{"compound": "Sr7Zr4Nb4O24", "space_group": "No. 146", "method": "DFT-PBEsol", "density [g/cm³]": 5.46, "energy above competing phases [meV/atom]": 23, "states at Fermi level [per eV per atom]": 0.21}
{"compound": "barium manganate(V)", "space_group": "No. 166", "method": "r²SCAN+U", "density [g/cm³]": 5.33, "energy above competing phases [meV/atom]": 0, "observed": "density = 5.25 g/cm³"}